{"formula": "Li3GaN2", "sg": "I41/amd", "xc": "HSE06@PBE", "calculated band gap [eV]": 2.69, "experiment": "Li3GaN2 (cubic, Ia-3): band gap = 4.15 eV"}
{"formula": "WMo₃Se₅Te₃", "sg": "P3m1", "case": "at 2 GPa", "xc": "HSE06@PBE", "calculated band gap [eV]": 0.81}